DFT results

Calculations on a surface Ru atom (bonded to H and 9 Ru, and to C of the adsorbate; level with the adsorbate-free surface's top heavy atom; one of 4 alike) beside intact adsorbed RuCp2 on bare Ru(0001) surface (coverage 0.99 per nm²) with PBEsol ΔSCF on r²SCAN+rVV10 geometries (remark: its lab check passed, but had no case like this; partly dissociated, with a bond stretched by over 18%; at best metastable, as a reacted form is lower) yield a core-level Ru 3d5/2 binding energy (from the Fermi level, calibrated to one measured line) of 279.78 eV and a core-level Ru 3d5/2 binding-energy shift (relative to the substrate's own line) of -0.22 eV.